At the rev-vdW-DF2//r²SCAN+rVV10 level, the reaction AlCl3(g) → AlCl2* + Cl* (dissociative adsorption; AlCl2 goes to the N rest atom and Cl to the Ga adatom) at an adatom and the nearest rest atom (bare Ga and bare N) on clean GaN(000-1) 2x2, Ga adatom model (1.05 nm² cell) (remark: not checked against measurements) shows an adsorption energy before reaction (negative if bound) of -3.99 eV and a reaction energy (from the separated reactants to the product) of -4.31 eV. At the scalar-relativistic r²SCAN level, a free pair of neutral zirconium and tellurium atoms (lowest electronic state found, positive if the Te end is positive) shows a dipole moment (2.4 Å apart) of -5.19 D. At the RPBE//r²SCAN+rVV10 level, the reaction SiMe3(NHSiMe3) → C6H18NSi2* + H* (by C-H scission; SiMe3(NHSiMe3) = hexamethyldisilazane) on bare (110) face of tungsten (1.13 nm² cell) (remark: not checked against measurements) shows a reaction energy (from the separated reactants to the adsorbed products) of 0.06 eV. At the RPBE level, the Σ19 (331)[1-10] symmetric tilt grain boundary in rock-salt TaC (remark: not checked against measurements) shows a work of separation of 4.15 J/m². At the HSE06 on r²SCAN geometries level, an In atom (bonded to 4 O at 2.04 to 2.14 Å) in In2O3 (amorphous) (defect-free, quenched sample 3) (remark: such values missed their lab check, which had only other elements; a learned potential made the glass) shows a quadrupole coupling C_Q of ¹¹⁵In of -218 MHz. According to LAK on r²SCAN geometries, an O atom (bonded to 3 In at 2.00 to 2.18 Å) in a-In–Ga–Zn–O with cation ratio In:Ga:Zn = 10:1:1 (defect-free, quenched sample 1) (remark: such values missed their lab check; a learned potential made the glass) has a quadrupole coupling C_Q of ¹⁷O of 3.46 MHz. According to r2SCAN, wz-GaN with a cation-site Sc concentration of 8.33% ((0001) film at -3% biaxial strain, one quasi-random Ga44Sc4N48 cell, lowest unconstrained path found for polarization reversal in 48 formula units) (remark: not checked against measurements) has a switching barrier of 115.4 meV per formula unit. At the r2SCAN level, a pair of oxygen atoms substituting for iridium in off-center positions in iridium [Fm-3m, No. 225] (108-site supercell, 2.41 Å apart, on lattice sites 2.72 Å apart, sharing no host neighbours, one O beside 2 Ir, one O beside 3 Ir) shows a change in the relaxation volume on pairing of -0.1 Å³, a largest displacement of a host atom of 0.14 Å, a Bader charge of O (the lower of its 2 distinct values) of -0.78 e, a Bader charge of O (the higher of its 2 distinct values) of -0.74 e, a shortest O-Ir distance (the lower of its 2 distinct values) of 1.94 Å and a shortest O-Ir distance (the higher of its 2 distinct values) of 1.98 Å. At the rev-vdW-DF2//r²SCAN+rVV10 level, the reaction Mo(cht)(CO)3 → C10H7MoO3* + H* (by C-H scission, on the surface's metal atoms; Mo(cht)(CO)3 = tricarbonyl(cycloheptatriene)molybdenum) at a full inhibitor layer of butanethiol (bound by BuSH → C4H9S* + ½ H2; 5.6 per nm²), less one molecule per cell, on bare TiN(100) surface (1.78 nm² cell) (remark: not checked against measurements; from a constrained structure, not a true saddle; the inhibitors move aside, over an unknown barrier; the reference layer relaxed to a lower form) shows a transition-state energy (relative to the separated reactants) of 3.04 eV, an activation barrier (from the adsorbed state) of 3.54 eV and a shift of the transition-state energy by the inhibitor (inhibited less uninhibited surface, each at its best site) of 3.21 eV. At the CCSD(T)//ωB97X-D3(BJ) level, the gas-phase dissociative ionization e⁻ + YMe2 → YMe + CH3⁺ + 2 e⁻ (remark: not checked against measurements) shows a thermochemical threshold energy at 0 K of 12.05 eV. At the r²SCAN+rVV10 on rev-vdW-DF2 geometries level, an ordered monolayer of the thiol C4H10S (R-SH → RS* + ½ H2, R = butyl) on Cu(100) (clean surface) (5.26 molecules per nm², 2 per cell) (remark: not checked against measurements) shows a work function of the uncoated surface of 4.66 eV. At the r²SCAN + Boltzmann transport with a constant mean free path level, Re3P4 [C2/m] (r2SCAN structure, axes b < c < a) (remark: not checked against measurements) shows a transverse orbital magnetoresistance Δρ/ρ (averaged over three axes, with field times mean free path at 100 T nm) of 1.2 %, a transverse orbital magnetoresistance Δρ/ρ (averaged over three axes, with field times mean free path at 1000 T nm) of 31 %, a longitudinal orbital magnetoresistance Δρ/ρ (averaged over three axes, with field times mean free path at 100 T nm) of 0.81 % and a longitudinal orbital magnetoresistance Δρ/ρ (averaged over three axes, with field times mean free path at 1000 T nm) of 22 %.